DFT results

Crystal; Symmetry; Case; Method; Remark; E_f [eV]
Cd2GeSe4; No. 82; neutral O interstitial, pure-element reservoirs, 35-atom supercell; SevenNet-0 (machine-learned potential); -; -0.58
VZr2S4Te2; No. 8; neutral vanadium on the Zr site (4-fold site), pure-element reservoirs, 27-atom supercell; SevenNet-l3i5 (machine-learned potential); doubtful: it includes the strain energy of another functional's geometry; 2.01
Ba2Zr6O13; C2/m; neutral O vacancy (site 1 of 7), 42-atom cell, from the pure elements; PBEsol; -; 5.84
Sn3PtS4Se4; P3m1; neutral Sn-on-Se antisite (site 4 of 4), 48-atom cell, from the pure elements; vdW-DF2; doubtful: it includes the strain energy of another functional's geometry; 0.39
Zn5Mg3S5Te3; No. 156; neutral Zn-site vacancy (site 4 of 5), pure-element reservoirs, 48-atom supercell; PBEsol; -; 2.74
Al3AgTi; No. 160; neutral Ti-site vacancy, pure-element reservoirs, 35-atom supercell; r2SCAN; -; 2.42
PtSeTe; No. 164; neutral Te on the Se site, pure-element reservoirs, 24-atom supercell; PET-OMAD-S (machine-learned potential); doubtful: it includes the strain energy of another functional's geometry; -0.05
Sn3FeCa; No. 107; neutral Fe-site vacancy, pure-element reservoirs, 25-atom supercell; r2SCAN; -; -0.32
Al2GaFe5; No. 139; neutral Ga-site vacancy, pure-element reservoirs, 32-atom supercell; PBEsol; doubtful; 2.95
AuPd3Te8; No. 12; neutral Au on the Pd site (site 2 of 2), pure-element reservoirs, 36-atom supercell; SevenNet-l3i5 (machine-learned potential); doubtful: the cell, or its vacuum, may be too small for this result; 0.74
Mo6CaTe6; No. 174; neutral Mo interstitial, pure-element reservoirs, 26-atom supercell; PET-OMat-S (machine-learned potential); -; 3.61
Mo3WC2; No. 3; neutral Mo interstitial, pure-element reservoirs, 24-atom supercell; OFR2; doubtful: it includes the strain energy of another functional's geometry; 5.88